ZrTi3Au4In8 (space group I4/mmm, tetragonal) by SevenNet-0 (machine-learned potential) → polycrystalline transverse sound velocity 1.139 km/s, Debye characteristic temperature from elastic data 141.4 K
InGa2AlSb4 (space group P-42m, tetragonal), Ni_Ga defect, 1 in 8 by PBEsol → substitution energy 1.27 eV
SrPt5Sb (space group P-1, triclinic), neutral Pt_Sb defect, 42-atom cell, from the pure elements by PET-MAD-S 1.6 (machine-learned potential) → ΔEf 1.63 eV
BaCaPb (space group P4/nmm), (101) surface, 8.9 Å film by WC (remark: doubtful: it includes the strain energy of another functional's geometry) → E_surf 0.77 J m-2
monoclinic GeO2(001) surface, 9.6 Å film by PBEsol → E_vac − E_CBM 5.59 eV
Pd5AuIn4 (space group P4/mmm, tetragonal) by N12 → density of states N(E) averaged over approximately EF ± 0.4 eV 0.339 states/eV per atom
NiAlS2(110) surface (space group I-42d, tetragonal), 7.3 Å film by LDA → total magnetic moment per atom 0.23 μB/atom
HfTa2NbC4 (space group Pmm2, orthorhombic), neutral v_Hf defect, 32-atom cell, from the pure elements by HSE06 (remark: doubtful: it includes the strain energy of another functional's geometry) → ΔEf 6.14 eV